First-principles data

Crystal & System & Functional & Remark & ¹¹⁵In quadrupolar coupling constant C_Q [MHz] \\
\hline
amorphous InGaZnO4 & In atom (bonded to 5 O; 2.49 Å from the defect) at an O vacancy holding two H (charge 0; as two H on metals; the missing O was bonded to 1 Ga and 3 Zn; nearest metals Zn at 1.7 Å, Zn at 1.9 Å, Zn at 2.5 Å, Ga at 3.1 Å and In at 3.4 Å) & HSE06 on r2SCAN geometries & such values missed their lab check, which had only other elements; a learned potential made the glass & 262 \\